## CrB-type vanadium monoboride [Cmcm], (111) top surface, current along [10-1], single crystal with fully diffuse surfaces
r2SCAN + a Boltzmann size-effect model results
remark: not checked against measurements; its bulk resistivity comes from a calculation that missed its lab check
square-wire resistivity at 295 K (5 nm wide): 40.4 μΩ cm
square-wire resistivity at 295 K (10 nm wide): 25.8 μΩ cm
square-wire resistivity at 295 K (20 nm wide): 18.3 μΩ cm

## ZrF$_{4}$ in amorphous form, reaction Zr* + 4 F* + 4 HCl(g) → Zr vacancy + ZrCl4(g) + 4 HF(g) at a top Zr atom (originally bonded to 6 F), 1.39 nm² cell
rev-vdW-DF2//r2SCAN+rVV10 results
remark: r2SCAN+rVV10 missed its lab check on which materials etch; one site of one small amorphous model
overall reaction energy per atom removed: 3.28 eV

## gaseous ScBr, name: scandium monobromide
ωB97M-V without VV10//ωB97X-D3(BJ) results
remark: not checked against measurements; a ground state's spin is unsure
mean static electronic polarizability: 18.6 Å³

## 2H-aluminum nitride, As dopant on a N site, charge +1, spin 1/2, about C3v symmetry, nucleus: Al with 3 N at 1.85 to 1.86 Å and 1 As at 2.47 Å, 2.47 Å from the atom with the most spin
r2SCAN on HSE06 geometries results
remark: the isotropic part lacks core polarization
isotropic ²⁷Al hyperfine coupling a: -27.7 MHz
axial ²⁷Al hyperfine coupling b (A∥ = a + 2b): 8.11 MHz

## tantalum [Im$\bar{3}$m], freestanding nanowire (growth direction [110], diameter 1.33 nm), 36 atoms per repeat
RPBE on rescaled r2SCAN geometries results
remark: functionals differ widely on its moments
density of states at the Fermi level: 1.38 states/(eV atom)

## amorphous In-Ga-Zn oxide (In:Ga:Zn = 2:3:1), Ga atom (neighbours O at 1.80, 1.83 and 1.86 Å; H at 1.65 Å; nearest metal Ga at 2.89 Å; 1.61 Å from the defect) at an O vacancy holding one H (charge -1; as H on metal; the missing O was bonded to 1 In and 2 Ga; nearest metals Ga at 1.6 Å, Ga at 2.2 Å, In at 2.5 Å, Ga at 2.7 Å and Ga at 3.5 Å)
HSE06 ΔSCF on r2SCAN geometries results
remark: not checked against measurements; a learned potential made the glass; it may ionize in a larger cell; metals trap two of the electrons, and in HSE06 such forms are almost never as stable as charge +1; without the cell's charged background, about 0.2 eV higher per unit of positive charge
core-level Ga 2p binding-energy shift (relative to its element's mean in the defect-free film): -0.06 eV

## the reaction Ir(MeCp)(chd)* → Ir(cyclo[C(CH2)CHCHCHCH])(chd)* + H* on Ir(111) precovered with 5.6 NH per nm², 1.61 nm² cell, chd: 1,3-cyclohexadiene
optB88-vdW//rev-vdW-DF2 results
remark: the same calculation in rev-vdW-DF2 missed its lab check on clean surfaces' barriers; the layer has a lower arrangement that the search missed; the barrier may be too high, as the path starts above the reactants' lowest state; the search may have missed a lower arrangement of the layer
activation barrier from the adsorbed reactant: 1.39 eV
energy of the transition state relative to the gas-phase reactant: 0.19 eV

## *COOH → *CO + *OH on the Si-terminated (111) facet of CoSi$_{2}$
optB88-vdW//rev-vdW-DF2 results
remark: not checked against measurements
reaction energy (each species adsorbed separately): -0.84 eV

## amorphous InGaZnO4 of low density (5.53 g/cm³), Zn atom (neighbours O at 1.93, 1.96, 1.97 and 2.09 Å; nearest metal In at 3.00 Å; 2.29 Å from the defect) at interstitial H (charge +1; as a hydroxyl; nearest metals Zn at 2.3 Å, Ga at 2.4 Å, Zn at 2.8 Å, Zn at 2.9 Å and Zn at 3.1 Å)
HSE06 ΔSCF on r2SCAN geometries results
remark: not checked against measurements; a learned potential made the glass; without the cell's charged background, about 0.2 eV higher per unit of positive charge
core-level Zn 2p binding-energy shift (relative to its element's mean in the defect-free film): 0.47 eV

## the reaction Al(CH3)3F* → Al(CH3)3* + F* on Mo(111)
rev-vdW-DF2 results
remark: the saddle is mainly another motion than the bond's breaking
Al-F distance in the transition state (breaking bond): 1.83 Å
magnitude of the transition state's imaginary frequency (rigid slab): 47 cm-1
net Bader charge on the adsorbate in the transition state: -0.71 e
zero-point correction to the forward barrier: -0.02 eV

## amorphous gallium-zinc oxide (5:1 Ga:Zn), O atom (bonded to 3 Ga; 3.59 Å from the defect) at interstitial H (charge -1; as a hydroxyl; nearest metals Zn at 2.4 Å, Ga at 2.4 Å, Ga at 2.9 Å, Ga at 3.1 Å and Ga at 3.6 Å)
r2SCAN results
remark: not checked against measurements; a learned potential made the glass; metals trap two of the electrons, and in HSE06 such forms are almost never as stable as charge +1; includes a lasting rearrangement of the glass; without the cell's charged background, about 0.2 eV higher per unit of positive charge; with the core hole its sign may differ
initial-state O 1s binding-energy shift (relative to its element's mean in the defect-free film): 0.40 eV
initial-state O 1s binding-energy shift (relative to the same atom without the defect): -0.03 eV

## antipolar orthorhombic (Pbca) ZrO2 with Mn on 9.38% of the cation sites and compensating vacancies on 4.69% of the O sites, stress-free, one quasi-random Zr29Mn3O61 cell
PBEsol results
remark: not checked against measurements
shortest edge of the pseudocubic cell: 5.049 Å
middle edge of the pseudocubic cell: 5.115 Å
longest edge of the pseudocubic cell: 5.182 Å

## rearranged configuration of clean monoclinic HfO$_{2}$(001) after HF adsorption at 8.5 molecules/nm², removal of one surface atom as HfF4(g), 1.05 nm² cell
r2SCAN+rVV10 results
remark: not checked against measurements; a rebuilt layer, which a real surface needn't reach; an upper bound
removal energy (at the easiest site found, with any ligands taken from the surface): 5.36 eV

## surface reaction Pt(CH$_{2}$CHCH$_{2}$)_ads → Pt(CH$_{2}$CHCH)_ads + H_ads on single-crystal Pt(111)
optB88-vdW//rev-vdW-DF2 results
remark: this method puts whole depositions too far uphill
reaction energy (each species adsorbed separately): 0.35 eV

## gas-phase reaction GaEt3(PH3) → GaEt3 + PH3
ωB97M-V//PBE0-D3(BJ) results
remark: this method missed its lab check
bond dissociation enthalpy at 298 K: 31.8 kJ/mol
Gibbs energy of reaction at 298 K and 1 bar: -8 kJ/mol
Gibbs energy of reaction at 500 K and 1 bar: -37 kJ/mol
Gibbs energy of reaction at 700 K and 1 bar: -64 kJ/mol

## amorphous indium-zinc oxide (2:1 In:Zn), In atom (bonded to 6 O; 3.75 Å from the defect) at an O vacancy holding one H (charge +1; as H on metal; the missing O was bonded to 2 In and 2 Zn; nearest metals In at 2.1 Å, Zn at 2.2 Å, Zn at 2.6 Å, In at 2.6 Å and Zn at 3.3 Å)
r2SCAN results
remark: not checked against measurements; a learned potential made the glass; without the cell's charged background, about 0.2 eV higher per unit of positive charge; with the core hole its sign may differ
initial-state In 1s binding-energy shift (relative to its element's mean in the defect-free film): 0.06 eV
initial-state In 1s binding-energy shift (relative to the same atom without the defect): 0.14 eV

## the reaction Al(N(CH3)2)* + H* → Al* + HN(CH3)2* on Al/Ni-terminated NiAl(110)
rev-vdW-DF2 results
remark: this method puts whole depositions too far uphill
reaction energy (each species adsorbed separately): 0.62 eV

## 2×1 reconstruction of the clean Si(001) surface, reaction SiH3CH3(g) → SiH2CH3* + H* (dissociative adsorption; SiH2CH3 goes to the As atom and H to the Si atom) at the two atoms of one dimer (bare Si and bare As), 2.36 nm² cell
rev-vdW-DF2//r2SCAN+rVV10 results
remark: not checked against measurements
adsorption energy before reaction (negative if bound): -0.48 eV
reaction energy (from the separated reactants to the product): -1.29 eV

## hydrogen-transfer step CH$_{3}$OH* + Me-amd* → CH$_{3}$O* + HMe-amd* over Ru(10$\bar{1}$1), HMe-amd: N,N'-dimethylacetamidine, Me-amd: N,N'-dimethylacetamidinate
rev-vdW-DF2 results
remark: this method missed its lab check
activation barrier from the separately adsorbed reactants: 0.37 eV

## bare Cu(111) surface, reaction Hf(MeCp)2Me(OMe) → Hf(MeCp)2(OMe)* + Me* (Hf(MeCp)2Me(OMe) = methoxo(methyl)bis(methylcyclopentadienyl)hafnium) at a full inhibitor layer of butanethiol (bound by BuSH → C4H9S* + ½ H2; 6.1 per nm²), less one molecule per cell,, 1.48 nm² cell
r2SCAN+rVV10 results
remark: a surface atom is drawn up, over an unknown barrier; an unconfirmed saddle
reacting Hf-C distance at the transition state: 3.26 Å
reacting C-Cu distance at the transition state: 2.07 Å

## aluminum arsenide [F$\bar{4}$3m], C_As at the (110) APB, after sliding sideways from the ideal structure, charge -1
r2SCAN results
distance from C to its nearest atom (on the site nearest the fault plane): 2.016 Å
distance from C to its nearest atom (far from the fault): 2.018 Å

## AlSb [F-43m], interstitial Mg, with the pure elements as reservoirs
HSE06 results
remark: a lower state may be missing; the guest may have taken a host atom's site; not checked against measurements
formation energy with Fermi level at valence band top (charge 0): 1.62 eV

## wurtzite gallium nitride [P6$_{3}$mc], Ru dopant on a Ga site, charge +1
r2SCAN + T-matrix results
remark: not checked against measurements; the defect's scattering is probably a little low; a weak resonance can come from the cell's size
resonant phonon-scattering frequency: 3.3 THz

## gas-phase reaction Zn(C2H5)(acac) → Zn(C2H5)(CH3) + CH3C(O)CHCO, acac: acetylacetonate
transition-state theory on CCSD(T)//PBE0-D3(BJ) with Lindemann falloff results
remark: the same calculation in ωB97M-V missed its lab check on main-group rates; a bond opens before this saddle, over an unknown barrier
log10 of an upper bound on the rate constant in s⁻¹ (300 °C, in 100 Pa of N2): -8.5